1. thermal ALD of MoSi₂ with Mo(C₆H₆)₂ precursor followed by SiH₃CH₃ co-reactant on MoSi₂(101̄1) (hexagonal phase, Si termination), doses: 10 Pa for 2 s then 100 Pa for 10 s, with 5 s purges: a mean-field microkinetic model on optB88-vdW//rev-vdW-DF2 (worse than guessing on published processes) (remark: this model missed its lab check; the model has no sink for the precursor's carbon, so any that stays limits growth; no growth of MoSi2; that may be false, as this functional puts deposition too far uphill; the lack of growth may be false, as a ligand can't leave in the model) net areal density of Mo atoms added per cycle at 100 °C 0.00 atoms/nm², net areal density of Si atoms added per cycle at 100 °C 0.0061 atoms/nm²
2. thermal ALD of Mo on Mo(110) from Mo(PhMe)2, then O2, then CH3OH, doses: 10 Pa for 2 s then 100 Pa for 10 s then 100 Pa for 10 s, with 5 s purges: a mean-field microkinetic model on optB88-vdW//rev-vdW-DF2 (worse than guessing on published processes) (remark: this model missed its lab check; depends on steps whose barriers are unknown; the model has no sink for the precursor's carbon, so any that stays limits growth; saturation is unsure, as dense layers rebuild the surface; no growth of Mo; that may be false, as this functional puts deposition too far uphill; not yet steady) net areal density of Mo atoms added per cycle at 100 °C 0.031 atoms/nm²